With r2SCAN on r2SCAN+rVV10 geometries, we obtain for an m-HfO2 (011) slab in vacuum (P21/c, 6 cation layers) (zero adsorbate coverage) (remark: not checked against measurements) a surface energy σ (mean of both faces) of 1.7 J m-2, an energy above the bulk monoclinic (P21/c) polymorph of 677.3 meV per cation and a magnitude of the vacuum-level step across the film of 0.00 eV. With r2SCAN+rVV10, we obtain for TiO2 (anatase, 8 f.u.) with In on 2 of the Ti sites and 2 H in interstitial positions (stress-free P1 structure, lowest-energy arrangement identified) (remark: not checked against measurements) a mean titanium–ligand distance of 1.938 Å, a CN_eff(Ti) of 5.6, a mean indium–ligand distance of 2.140 Å, a CN_eff(In) of 5.8, a mean hydrogen–ligand distance of 0.996 Å and a CN_eff(H) of 1. With rev-vdW-DF2, we obtain for the reaction CoCl2* + SiCl3* → CoCl* + SiCl4* on the Co/Si-terminated CoSi(100) surface (remark: this method puts whole depositions too far uphill) a reaction energy with each species adsorbed separately of 1.71 eV. With rev-vdW-DF2, we obtain for subsurface carbon occupying an interstitial position in Si-terminated NbSi2(10-12) (C coverage of 1.0 atoms/nm², most favorable site 2.15 to 4.3 Å beneath the surface) (remark: this method missed its lab check on pure metals) an absorption energy (μ_C = E(CH4) − 2 E(H2), gas-phase references, exothermic negative) of 3.41 eV and an energy relative to the C adatom of 1.65 eV. Calculations on a Ga atom (bonded to 4 O; 3.68 Å from the defect) at an O vacancy (charge 0; the missing O was bonded to 1 In, 1 Ga and 1 Zn; nearest metals Ga at 1.5 Å, In at 1.7 Å, Zn at 2.0 Å, Ga at 3.1 Å and Zn at 3.5 Å) in amorphous In-Ga-Zn oxide (In:Ga:Zn = 2:1:1) with DFT (r2SCAN) (remark: such values missed their lab check; a learned potential made the glass; the sign means little, as η is near 1) yield a ⁷¹Ga quadrupolar coupling constant C_Q of 16.4 MHz and an electric-field-gradient (EFG) asymmetry η of 0.96. Calculations on the second intermediate in the aqueous cleavage of the In-O bond of [In(OH)3-OSi(OH)3]⁻ (a cluster model of a silicate of In) by HF2⁻ (3 further explicit waters, etchant at 1 mol/L, a path on which the metal first binds the new group; at this point: with the bond whole and a new group other than water on the metal) with B3LYP-D4/C-PCM (remark: continuum solvation is poor at so high a charge) yield a length of the In–O bond to the leaving group of 2.214 Å. Calculations on a junction of two fcc Al(111) electrodes with 3.2 O atoms per nm² between them (layers listed bottom to top, parallel close-packed rows, the two electrodes aligned) with DFT-PBEsol (remark: the same calculation in r2SCAN missed its lab check; an idealized interface) yield a work of separation W_sep at the weakest plane of 1.57 J m-2. Calculations on the reaction MoCl5 → MoCl4* + Cl* at a full inhibitor layer of pivalic acid (bound by tBuCOOH → C5H9O* + O* + ½ H2; 2.6 per nm²), less one molecule per cell, on bare Mo(110) (1.54 nm² cell, gas at 10 Pa) with transition-state theory on rev-vdW-DF2//r2SCAN+rVV10 (remark: not checked against measurements; an upper limit; with estimated vibrations) yield a log10 of the reaction probability per surface collision at 400 °C of 0.0. With dielectric-dependent range-separated hybrid r2SCAN, we obtain for B on Se's site in free-standing monolayer 2H-MoSe2 (remark: such values missed their lab check) a (0/+) defect level above the top of the valence band of 0.18 eV, a (0/+) defect level below the bottom of the conduction band of 2.26 eV, an ε(+1/0) vs. vacuum of -5.81 eV, a (−/0) defect level above the top of the valence band of 1.04 eV, a (−/0) defect level below the bottom of the conduction band of 1.40 eV and an ε(0/-1) vs. vacuum of -4.95 eV. With r2SCAN ΔSCF, we obtain for a nearest-neighbor N(i)–Sn(Ga) pair in GaN (charge 0, atom: Ga with 5 N at 1.94 to 2.00 Å, 2.0 Å from the defect) (remark: such values missed their lab check, which had only other elements) a Ga 2p XPS chemical shift relative to the defect-free host of -0.33 eV, a Ga 2p BE shift due to initial-state effects, relative to the perfect lattice of -0.38 eV and a final-state term of the Ga 2p CLS (referenced to the defect-free bulk) of 0.05 eV. With r2SCAN on HSE06 geometries, we obtain for a Sn(Si) center in sinoite (Si2N2O) (charge -1, spin 1/2, about C1 symmetry, nucleus: N with 2 Si at 1.68 to 1.69 Å and 1 Sn at 2.11 Å, 2.11 Å from the atom with the most spin) (remark: this charge is never the stable one; in a test radical the isotropic part was over 25% off the all-electron value) a ¹⁴N Fermi contact hyperfine constant of 6.82 MHz and a ¹⁴N dipolar HFCC A_dip (A∥ = A_iso + 2A_dip) of 0.66 MHz. Calculations on an Er(Si) center in β-Si3N4 [P63/m] (defects of charge -1, no scattering by free electrons or holes, mean over crystal directions) with HSE06 (partly with r2SCAN force constants) + T-matrix and Boltzmann transport (remark: the same calculation in r2SCAN missed its lab check on dopants that give free carriers; the defect's scattering is probably a little low; this method makes the pure crystal's conductivity far too high; a defect's relative effect may be much too large) yield a number density of defects degrading the 300 K lattice thermal conductivity by 10% of 1.3e+18 per cm³ and a number density of defects degrading the 300 K lattice thermal conductivity by 50% of 2.1e+19 per cm³. Calculations on Si3Ge (P-4m2) doped with bismuth to 2.5×10²⁰ cm⁻³ (2.08% of the germanium sites) (non-SOC calculation, ordered alloy host at its undoped r2SCAN lattice constants, periodic neutral impurity array) with DFT (r2SCAN) (remark: the same calculation in HSE06 missed its lab check) yield a computed E_g(doped) − E_g(undoped), taken between host-like band edges of -0.078 eV. With HSE06 on r2SCAN geometries, we obtain for an O atom (bonded to 3 In and 1 Ga; 3.01 Å from the defect) at interstitial H (charge +1; as a hydroxyl; nearest metals In at 2.5 Å, In at 2.7 Å, In at 2.7 Å, Ga at 2.8 Å and Ga at 2.9 Å) in amorphous In-Ga oxide (In:Ga = 3:1) (remark: such values missed their lab check; a learned potential made the glass; includes a lasting rearrangement of the glass) a ¹⁷O quadrupole coupling C_Q (eQV_zz/h) of 2.80 MHz. With B2GP-PLYP-D3(BJ)//ωB97X-D3(BJ), we obtain for the gas-phase dissociative ionization e⁻ + Ta(tBu)Cl4 → Ta(tBu)Cl3⁺ (rearranged) + Cl + 2 e⁻ (remark: not checked against measurements) a thermodynamic threshold energy at 0 K of 10.16 eV. Calculations on gaseous TiMe2 (name: dimethyltitanium) with r2SCAN-D4//ωB97X-D3(BJ) (remark: the singlet is spin-contaminated, so the true gap is probably about twice this) yield an electronic energy of the singlet state with respect to the triplet state of 0.36 eV.